formula & symmetry & system & functional & remark & result \\
\hline
uncovered (0001) surface of the hexagonal phase of La$_{2}$O$_{3}$ & - & ordered monolayer of the amine C6H7N (R-NH2 → RNH2*, R = phenyl), 2.99 × 10¹⁴ molecules/cm², 2 per cell & r²SCAN+rVV10 on rev-vdW-DF2 geometries & not checked against measurements & reaction energy per molecule (from the uncoated surface and the gas, negative if favourable) -1.10 eV \\
α-Al$_{2}$O$_{3}$ & R-3c & complex of Al-site Hf and an O self-interstitial, charge +2, spin 1/2, about C1 symmetry, nucleus: O with 1 O at 1.35 Å, 1 Al at 1.78 Å and 1 Hf at 2.45 Å, part of the defect and with the most spin & r²SCAN on HSE06 geometries & in a test radical the isotropic part was over 25% off the all-electron value & isotropic ¹⁷O hyperfine coupling a -63.6 MHz; axial ¹⁷O hyperfine coupling b (A∥ = a + 2b) -84.9 MHz \\
reaction Ni(iPr-amd)* + H* → Ni* + HiPr-amd* on Al-terminated NiAl(100) & - & HiPr-amd: N,N'-diisopropylacetamidine, iPr-amd: N,N'-diisopropylacetamidinate & RPBE//rev-vdW-DF2 & - & activation barrier from the separately adsorbed reactants 1.28 eV \\
amorphous In-Ga oxide (In:Ga = 2:1) & - & O atom (bonded to 3 In and 1 Ga; 2.70 Å from the defect) at an O vacancy holding one H (charge +1; as H on metal; the missing O was bonded to 1 In and 2 Ga; nearest metals Ga at 1.8 Å, Ga at 2.0 Å, In at 2.6 Å, In at 3.3 Å and In at 3.3 Å) & LAK on r²SCAN geometries & such values missed their lab check; a learned potential made the glass & quadrupole coupling C_Q of ¹⁷O -1.62 MHz \\